Formula  Theory  Remark  E_ad at the equilibrium physisorption distance (negative means bound) [eV]
one HF molecule on free-standing monolayer h-BN with a four-atom hole (one N and its three neighbours) whose 6 rim atoms each carry one H  RPBE-D3(0) on r²SCAN+rVV10 geometries  r2SCAN+rVV10 missed its lab check on the few such cases measured  -0.330